Simulation summary

* CuBa2O2Cl (#160): r²SCAN+rVV10 magnetic moment 0.0 Bohr magnetons per atom